Simulation summary

Formula & Space group & System & Method & Hole transport effective mass m*σ from HSE06 bands [m_0] \\
\hline
1T-PtS2 & P-3m1 & carriers: holes & a thermal average over PBEsol's bands (fitted to HSE06's, with spin-orbit coupling) & 0.884 \\
alpha-vanadium(V) oxide & - & carriers: holes & a thermal average over PBEsol's bands (fitted to HSE06's) & 2.546 \\
Cd₄TeSeS₂ & I4̄2m & - & a thermal average over PBEsol's bands (fitted to HSE06's, with spin-orbit coupling) & 0.697 \\
GaAlTeSe & P63mc & carriers: holes & a thermal average over PBEsol's bands (fitted to HSE06's, with spin-orbit coupling) & 0.398 \\
Be₄Te₃S & I4̄2m & carriers: holes & a thermal average over PBEsol's bands (fitted to HSE06's, with spin-orbit coupling) & 0.545 \\
indium aluminum antimonide (InAl₂Sb₃) & Imm2 & - & a thermal average over PBEsol's bands (fitted to HSE06's, with spin-orbit coupling) & 0.357 \\
indium gallium selenide (InGa₃Se₄) & P3m1 & carriers: holes & a thermal average over PBEsol's bands (fitted to HSE06's, with spin-orbit coupling) & 0.420 \\
2H-molybdenum diselenide & - & - & a thermal average over PBEsol's bands (fitted to HSE06's) & 0.919 \\